First-principles data

Q: What does SCAN give for Al2YIn3N6 (Cm)?
A: The electron effective mass is 0.17 m₀.

Q: What does DFT-PBEsol give for CdHgCa2S4 (P3m1)?
A: The electron effective mass is 0.13 m₀.

Q: What does GLLB-SC give for Sr2HfTiO6 (P4/mmm) (+1% uniaxial strain along [100])?
A: The electron effective mass is 0.94 m₀.

Task: estimate the DFT-PBEsol result for BiCsF4 (R-3m) (at 3 GPa) (remark: doubtful).
Answer: electron effective mass 1.21 m₀

Q: What does DFT-PBE give for Y3Sc2GaN6 (Cm)?
A: The electron effective mass is 0.25 m₀.

Q: What does WC give for ordered In0.5Ga0.5N (P3m1) (remark: doubtful: the gap is so narrow that the bands may be inverted)?
A: The electron effective mass is 0.04 m₀.

Task: estimate the DFT-PBEsol result for HfGeSi2O8 (I-4m2) (-3% isotropic strain within the (001) plane).
Answer: electron effective mass 0.37 m₀

Task: estimate the DFT (LDA) result for ordered Hf0.5Zr0.5SnS4 (P3m1) (+1.6% isotropic strain within the (0001) plane).
Answer: electron effective mass 0.59 m₀

Q: What does PBE+D3(BJ) give for ordered InSe0.5S0.5 (P-6m2) (remark: doubtful: the differences between the cells may be largely numerical noise or rounding)?
A: The electron effective mass is 0.10 m₀.

Q: What does DFT (LDA) give for alpha-quartz SiO2 (P3221)?
A: The electron effective mass is 0.49 m₀.
As measured, SiO2 (amorphous) has an electron mass of 0.5 m_e (film, tunnelling effective mass, thermally grown thin oxide, Fowler-Nordheim tunnelling).

Task: estimate the DFT (LDA) result for ordered PbS0.25Se0.5Te0.25 (R3m) (+0.5% isotropic strain within the (0001) plane) (remark: doubtful).
Answer: electron effective mass 0.12 m₀

Q: What does PW91 give for ordered ScIn0.5Ga0.5O3 (R3) (+1.5% biaxial strain parallel to (0001), zero out-of-plane strain)?
A: The electron effective mass is 0.42 m₀.

Q: What does DFT-r2SCAN give for a sheet of Sn3Se4S2 (+2% uniaxial strain in its plane, at right angles to a shortest lattice vector)?
A: The electron effective mass is 0.35 m₀.

Task: estimate the DFT (LDA) result for ordered Sc0.5Ga0.5N (P-4m2) (+4.5% strain along the [100] axis, no transverse cell relaxation).
Answer: electron effective mass 0.31 m₀

Q: What does DFT (LDA) give for ordered Sr0.5Ca0.5Zr0.5Ti0.5O3 (P-42c) (-1% [001] uniaxial strain) (remark: doubtful)?
A: The electron effective mass is 1.02 m₀.

Task: estimate the DFT-PBEsol result for ordered In0.25Ga0.75P0.75As0.25 (Cm) (-2% isotropic strain within the (001) plane).
Answer: electron effective mass 0.11 m₀